Calculations on an N atom (in C11H24HfN3; bonded to 2 C and Hf; accepting an H bond from O; one of 2 alike) of reacted HfCp(NMe2)3 (turned into C11H24HfN3 (with H from the slab, on O)) on Ge(100)-(2×1) with every dimer capped by one OH and one H, the OH groups aligned on one side of the row (adsorbate coverage of 0.78 per nm²) with PBEsol ΔSCF on r2SCAN+rVV10 geometries (remark: not checked against measurements; other products may be lower) yield a core-level N 1s binding-energy shift (relative to N bonded to 2 C and Hf in gaseous HfCp(NMe2)3, a mean over 3 such atoms) of -1.07 eV.
Calculations on F on O's site in amorphous Ga-Zn oxide (Ga:Zn = 1:1) (mean over sites, Fermi level at the conduction band minimum, against ½F2 and ½O2) with HSE06 (remark: a learned potential made the glass; not checked against measurements) yield a formation energy (charge +1) of -0.03 eV.
With HISS, we obtain for an O vacancy near the interface of amorphous ZrO2 on amorphous SiO2 (0.3 Å into the amorphous SiO2 from interface 2, at a site bonded to 1 Si + 2 Zr) (remark: one site in one model; includes a wider rearrangement of the stack; the same calculation in HSE06 missed its lab check) an effective correlation energy U (charge +1) of -2.15 eV.
Calculations on a nearest-neighbor P<sub>Si</sub>–Sc<sub>Si</sub> pair in 4H-SiC (4H polytype, charge 0, on the Si site with 4 C at 1.88 to 1.89 Å, atom: P with 4 C at 1.75 to 1.83 Å, part of the defect) with PBEsol ΔSCF on r2SCAN geometries (remark: such values missed their lab check, which had only other elements) yield a core-level P 2p binding-energy shift (relative to P on Si's site at charge +1) of -0.52 eV.
With binary-encounter-Bethe (BEB) theory on G0W0 levels//ωB97X-D3(BJ), we obtain for gaseous TiF4(PH3) (name: tetrafluoro(phosphine)titanium) (remark: not checked against measurements) an electron-impact ionization rate coefficient (Maxwellian electrons, kT = 2 eV) of 7.8e-17 m³/s, an electron-impact ionization rate coefficient (Maxwellian electrons, kT = 3 eV) of 9.9e-16 m³/s, an electron-impact ionization rate coefficient (Maxwellian electrons, kT = 5 eV) of 9.2e-15 m³/s and an electron-impact ionization rate coefficient (Maxwellian electrons, kT = 10 eV) of 6.2e-14 m³/s.
With RPBE on rescaled rev-vdW-DF2 geometries, we obtain for Sc substituting for one Si atom in the top layer of the Co/Si-terminated CoSi(100) surface (remark: the same calculation in rev-vdW-DF2 missed its lab check on pure metals; the clean slab may be magnetic) a substitution energy (Sc taken from solid Sc, Si returned to solid Si) of -0.15 eV.
Calculations on the transition state of the gas-phase reaction Mo(N(CH3)2)4 + Si(OH)(NH2)3 → Mo(OSi(NH2)3)(N(CH3)2)3 + HN(CH3)2 (singlet path; second reactant: a molecular model of a silanol on nitride; surface modeled: silicon nitride) with ωB97X-D3(BJ) yield a Mo-N distance (breaking bond) of 2.08 Å, a Mo-N Mayer bond order (breaking bond) of 0.72, a H-O distance (breaking bond) of 1.17 Å, a H-O Mayer bond order (breaking bond) of 0.53, a Mo-O distance (forming bond) of 2.40 Å and a Mo-O Mayer bond order (forming bond) of 0.29.
With harmonic transition-state theory on rev-vdW-DF2, we obtain for the reaction MoO2(acac)2* + O* → MoO2(acac)* + CH3C(O)2CHC(CH3)O* on Mo(111) (acac: acetylacetonate) (remark: this method missed its lab check on barriers; the saddle is only one stage's, and another may be higher; the barrier may be too low, as DFT didn't follow the whole path; DFT didn't follow the whole path) a log10 of the forward rate constant in s⁻¹ (200 °C, per site at unit coverages) of -2.1, a log10 of the forward rate constant in s⁻¹ (300 °C, per site at unit coverages) of 0.5 and a log10 of the forward rate constant in s⁻¹ (400 °C, per site at unit coverages) of 2.3.